Simulation summary

Gd2 P1 Se1 (R-3m, rhombohedral) by SevenNet-l3i5 (machine-learned potential) => lowest optical phonon frequency at Γ (imaginary shown as negative) 87.00 cm⁻¹
MnFePdNi5 (Immm), +1.2% biaxial strain in the (010) plane by DFT-PBEsol => unit-cell parameter a 5.118 Å, b-axis lattice constant 5.021 Å, lattice parameter c 7.185 Å, density ρ 9.186 g/cm3, average nearest-neighbour interatomic distance 2.510 Å, distance from nickel to the closest atom in its first coordination shell 2.510 Å
ordered Nb0.25Ta0.75Si (Pmmm, orthorhombic) by PET-OMat-S (machine-learned potential) => bulk modulus K 166 GPa
ordered Sn0.75Ge0.25O2 (Pmmm, orthorhombic) by HSE06@PBE => calculated direct gap E_g,dir 2.535 eV